Computed values

Ru in bcc W at the Σ = 3 symmetric tilt boundary, GB plane (111), rotation axis [1-10], one solute atom per 0.70 nm² / DFT-PBEsol (remark: the same calculation in r2SCAN missed its lab check) / energy change on moving the solute from a substitutional site in bulk W to the most stable segregation site: -1.47 eV